DFT results

r2SCAN run on amorphous In-Ga-Zn oxide (In:Ga:Zn = 5:1:6), O atom (bonded to 2 In and 1 Zn; 3.83 Å from the defect) at interstitial H (charge +1; as a hydroxyl; nearest metals Zn at 2.3 Å, In at 2.4 Å, In at 2.5 Å, Zn at 2.6 Å and In at 3.0 Å) (remark: not checked against measurements; a learned potential made the glass; without the cell's charged background, about 0.2 eV higher per unit of positive charge; with the core hole its sign may differ) finished: O 1s binding energy shift without final-state effects, relative to the O average in the defect-free film = -0.02 eV, initial-state contribution to the O 1s binding energy shift, referenced to the same atom with no defect present = 0.07 eV
B2GP-PLYP-D3(BJ)//ωB97X-D3(BJ) run on the gas-phase dissociative electron attachment e⁻ + Te(SH)2 → Te(SH)⁻ + SH (remark: not checked against measurements) finished: thermochemical onset at 0 K = 0.17 eV
r2SCAN with half a core hole run on amorphous In-Ga-Zn oxide (In:Ga:Zn = 5:1:3), O atom (neighbours In at 2.06 Å (which has 6 O), In at 2.07 Å (6 O), In at 2.10 Å (5 O)), defect-free, quenched sample 4, 1 eV broadening, energy scale calibrated to ZnO's measured peak (remark: not checked against measurements; a learned potential made the glass) finished: O K-edge absorption intensity at the top of peak 1 of 3 (as a cross section) = 1.01 Mb, O K-edge XAS intensity at the top of peak 2 of 3 (as a cross section) = 1.01 Mb, O K-edge NEXAFS cross section at the 3rd of 3 maxima = 0.37 Mb
rev-vdW-DF2 run on CHCCHCC on Al/Ni-terminated NiAl(110) finished: net QTAIM charge on the adsorbate = -2.12 e, work-function difference between the surface with and without the adsorbate, one adsorbate per 0.94 nm² = -0.47 eV, upper end of the adsorbate's harmonic vibrational spectrum = 3018 cm^-1
ωB97M-V//ωB97X-D3(BJ) run on gas-phase dissociative ionization e⁻ + ZrEtCl2 → ZrCl2⁺ + C2H5 + 2 e⁻ (remark: not checked against measurements) finished: thermochemical onset at 0 K = 10.20 eV
ωB97M-V//ωB97X-D3(BJ) run on the gas-phase ion-pair formation e⁻ + BF3(NH3) → BF3⁻ + NH3⁺ + e⁻ (remark: not checked against measurements) finished: thermochemical onset at 0 K = 11.53 eV
HSE06 on r2SCAN geometries run on amorphous InGaZnO4 (cooled at 3 K/ps), Ga atom (bonded to 4 O; 3.78 Å from the defect) at an O vacancy (charge +2; the missing O was bonded to 1 In and 2 Ga; nearest metals Ga at 2.2 Å, In at 2.5 Å, Ga at 2.7 Å, Ga at 3.2 Å and In at 3.7 Å) (remark: such values missed their lab check; a learned potential made the glass; includes a lasting rearrangement of the glass) finished: C_Q (e²qQ/h) of ⁷¹Ga = 6.2 MHz
r2SCAN run on Ag at the Σ3 (111)[1-10] symmetric tilt grain boundary in bcc Mo, substituting on the most open Mo site, one solute atom per 0.69 nm² (remark: this method missed its lab check) finished: ΔE_seg (bulk Mo substitutional reference, negative = exothermic segregation) = -1.32 eV
CCSD(T)//ωB97X-D3(BJ) run on the gas-phase dissociative electron attachment e⁻ + YO(OH) → YO⁻ + OH (remark: not checked against measurements) finished: thermochemical onset at 0 K = 3.18 eV
ωB97M-V//r2SCAN+rVV10 run on fluorinated alpha-Al2O3(0001), 10.2 F/nm², reaction Al(OCH3)2* + F* → Al vacancy + AlF(OCH3)2(g) at a top Al atom (originally bonded to 3 F and 3 O), reconstructed surface, 1.37 nm² cell (remark: not checked against measurements; the starting site has a lower form; the surface has many rebuilt forms, and lower ones may exist) finished: energy cost of releasing the etch product from the surface into the gas phase = 6.39 eV
transition-state theory on optB88-vdW//r2SCAN+rVV10 run on a-Si3N4 slab terminated by NH2 (4.3 nm⁻²) and NH (4.3 nm⁻²), MoCl5 adsorbed on a full inhibitor layer of benzoic acid (bound by PhCOOH + NH2* → C7H5O2* + NH3; 4.3 per nm²), less one molecule per cell,, 1.16 nm² slab cell, gas phase at 10 Pa (remark: not checked against measurements; one patch of a glass that a learned potential made; the slab has a lower form; with estimated vibrations) finished: log₁₀ of the equilibrium fractional surface coverage of the undissociated molecule at 400 °C, reactions excluded = -7.2
RPBE//r2SCAN+rVV10 run on α-cristobalite SiO2(101) with 4.9 × 10^14 cm⁻² single silanols, after adsorbing 1.2 × 10^14 cm⁻² HCl, removal of one surface atom as H2O(g), 1.63 nm² surface cell (remark: not checked against measurements; an upper bound) finished: minimum removal energy over the sites sampled, any ligands coming from the surface = 0.37 eV
PBEsol run on orthorhombic antipolar Hf0.5Zr0.5O2 (space group No. 61, Pbca) containing germanium on 18.8% of its cation sites, σ = 0, single SQS configuration, Hf13Zr13Ge6O64 (remark: not checked against measurements) finished: smallest pseudocubic lattice constant = 4.987 Å, bpc (apc ≤ bpc ≤ cpc) = 5.046 Å, length of the longest pseudocubic cell edge = 5.159 Å
PBE0-D3(BJ) run on the gas-phase reaction Al(CH3CH(CH2)CH3)2I → Al(CH3CH(CH2)CH3)2 + I (remark: not checked against measurements) finished: reaction enthalpy at 298 K = 360.1 kJ mol⁻¹, reaction entropy at 298 K and 1 bar = 132 J/(mol K)
PBEsol run on otherwise H-covered Si(001)-2×1, band of the antisymmetric B-H stretch of BH2 bonded to Ge and Si (one mode per cell) at the reacting site after the step B2H6(g) → BH3* + BH3(g) (at the two atoms of one dimer (bare Si and bare Ge)), 2.4 nm² cell (remark: not checked against measurements; the product may have lower forms) finished: infrared band strength per cell for out-of-plane polarisation = 0.0 km/mol
CCSD(T)//ωB97X-D3(BJ) run on reaction AlF2(NH2)(g) → AlF2(g) + NH2(g) (remark: not checked against measurements) finished: BDE(0 K) = 4.62 eV
HSE06 run on w-AlN, vacancy-boron pair (V_Al–B_Al), charge 0, spin 3/2, about C1 symmetry, nucleus: Al with 4 N at 1.87 to 1.93 Å, 1.93 Å from the atom with the most spin (remark: the isotropic part lacks core polarization) finished: ²⁷Al isotropic hyperfine coupling constant = -8.93 MHz, b(²⁷Al) = (A∥ − A_iso)/2 = 0.21 MHz
HSE06 on r2SCAN geometries run on amorphous mixed oxide of indium, gallium and zinc in the atomic proportions 1:2:1, Ga atom (bonded to 4 O; 2.43 Å from the defect) at interstitial H (charge -1; as H on metal; nearest metals Ga at 1.6 Å, Ga at 2.4 Å, Ga at 2.7 Å, Ga at 2.8 Å and Zn at 3.4 Å) (remark: such values missed their lab check; a learned potential made the glass; usually not the lowest form at this charge) finished: C_Q (e²qQ/h) of ⁷¹Ga = 20.8 MHz
transition-state theory on r2SCAN+rVV10 (no better than guessing on published processes) run on bare Cu(111) versus amorphous Si2N2O with 1.7 NH2, 3.4 OH and 3.4 NH per nm², initial uptake of (cyclopentadienyl)tris(dimethylamido)hafnium with no inhibitor, precursor at 10 Pa (remark: this method missed its lab check on sticking probabilities; first steps on ideal surfaces, not a film's selectivity; one patch of a glass that a learned potential made; the slab has a lower form; this approach missed its lab check on selectivity; uptake on Cu(111) may be too high) finished: log10 of the Cu(111)/Si2N2O uptake rate ratio at 150 °C = 0.0, log10 of the Cu(111)/Si2N2O uptake rate ratio at 250 °C = -0.1, log10 of the Cu(111)/Si2N2O uptake rate ratio at 350 °C = -0.5
r2SCAN+rVV10 run on wurtzite polymorph of AlN with As substituting for 4.17 of every 100 anions, variable-cell relaxation to zero stress, Al48N46As2 supercell finished: static dielectric tensor component ε11 = ε22 at constant strain (3 ∥ c) = 8.19, c-axis static dielectric constant, strain-clamped = 9.93
r2SCAN run on SiGe (F-43m) with a substitutional bismuth concentration of 1.5×10²¹ cm⁻³ (6.25% of the germanium sublattice), chemically ordered alloy, periodic neutral impurities, r2SCAN lattice of the undoped host, spin-orbit coupling neglected (remark: the same calculation in HSE06 missed its lab check; the sampled k-points may miss some valleys) finished: optical effective mass of the conduction electrons = 0.387 m₀, unscreened plasma frequency = 2.29 eV
r2SCAN on r2SCAN+rVV10 geometries run on amorphous SiBCN (hydrogen content 8 at.%, cell composition Si28B24N54C8H10), reaction B-C + H2 → B-H + H-C of one molecule with one B-C bond, attack on B (linked to 2 N, 1 C) with C leaving (linked to 2 B, 2 Si, at 99°/111°/118° to the breaking bond), for one representative linkage of 1.55 Å (remark: the same calculation in r2SCAN+rVV10 missed its lab check on reaction energies; the glass is a bond-switching model; this glass's gap and easiest reactions may be those of defects) finished: energy of reaction from the separated gas molecule and glass, negative when energetically favored = 1.21 eV
r2SCAN run on Ni3Si (Pm-3m), silicon self-interstitial (Si_i) (remark: not checked against measurements; its lowest form is Si on Ni's site plus Ni interstitial; uses lower magnetic states in which it wasn't relaxed) finished: volume of migration = 1.0 Å³, attempt frequency from Vineyard theory = 2.3 THz, modulus of the transition state's imaginary vibrational frequency = 1.8 THz
CCSD(T)//ωB97X-D3(BJ) run on gas-phase dissociation BH2(OEt) → BH(OEt) + H (remark: not checked against measurements) finished: BDE(0 K) = 4.43 eV